DFT results

rev-vdW-DF2 predicts that Al(C2H5)2(dmap) adsorbed on Al/Cu-terminated η2-CuAl(001) (axes b < c < a) (dmap: 1-dimethylamino-2-propoxide) has a longest C-C bond length within the adsorbate of 1.54 Å, a Al-O bond length within the adsorbate of 1.90 Å, a C-O bond length within the adsorbate of 1.45 Å and a longest C-N bond length within the adsorbate of 1.50 Å.